Crystal	Space group	Theory	Cell volume per atom [A^3/atom]
SrMgZnN₂	I4mm, #107	SCAN+rVV10	16.0